(11-20)-oriented h-ScN surface, film thickness 9.2 Å
functional: DFT-PBEsol
electron affinity: 2.32 eV

MoSe2, sheet
functional: DFT-HSE06
electron affinity: 3.83 eV

Al2InP3, film, in (010) orientation,, slab thickness ca. 12 Å, Miller indices {110} in the underlying cubic lattice, N substitution at the outermost P positions
functional: HSE06@PBE
theoretical band gap: 1.07 eV

monoclinic Sb4Se3Te3 [Pm, no. 6], isolated sheet, number of layers: 2
functional: PBE+D3(BJ)
cleavage energy: 0.55 J/m2

monoclinic B2NAs [Pm, no. 6], N_As[0] (site 1 of 3), 24-atom cell, chemical potentials of the pure elements
functional: DFT (LDA)
remark: doubtful: it includes the strain energy of another functional's geometry
defect formation energy: -2.54 eV

monoclinic AlGa5As6 [Pm, no. 6]
functional: DFT-r2SCAN
lattice constant a: 6.945 Å
lattice constant b: 4.010 Å
lattice constant c: 9.811 Å

cubic CoTi [Pm-3m, no. 221]
functional: DFT-PBE
net moment: 0.40 μB/atom

(010)-oriented orthorhombic W2NbTaO8 surface [Cmm2, no. 35], film thickness 3.5 Å
functional: DFT-PBE
remark: doubtful: it includes the strain energy of another functional's geometry
surface energy: 1.09 J/m2

rhombohedral CrKS2 [R-3m, no. 166], Sr_K, 1 of 7 replaced
functional: DFT-PBEsol
net spin moment of the cell: 20 μB
largest spin moment on one atom: 2.676 μB

tetragonal Zr2Hf2Si4SeS3 [I4mm, no. 107]
functional: DFT-PBEsol
remark: doubtful: it includes the strain energy of another functional's geometry
energy of mixing from HfZrSi2S2 and HfZrSi2Se2 in the P4mm structure: 11.46 meV/atom

(110)-oriented tetragonal MoGeSi surface [I4mm, no. 107], film thickness 9.2 Å
functional: DFT-PBEsol
surface energy: 2.17 J/m2

SiC [P63/mmc], (10-10) surface, 4.9 Å film
functional: DFT-PBEsol
surface energy: 2.89 J/m2
expt.: SiC (phase not stated): mean surface energy 2.8 J/m² (ceramic)

trigonal AgW2 [P-3m1, no. 164]
functional: DFT-r2SCAN
density of states within about 0.2 eV of the Fermi level: 0.774 states/eV per atom
mean Fermi velocity: 4.360 10⁵ m/s

β-Ge3N4 [P63/m], (0001) surface, 7.7 Å film
functional: DFT-r2SCAN
theoretical smallest direct gap: 1.208 eV

orthorhombic TiZrHfGeO8 [Pmmm, no. 47]
functional: DFT-PBE
mean electron mass: 0.40 m_e

cubic ScLu3S4 [Pm-3m, no. 221], V_S[0] (next to 6 Lu), 32-atom supercell
functional: r2SCAN+SOC
density of states within about 0.4 eV of the Fermi level: 0.481 states/eV per atom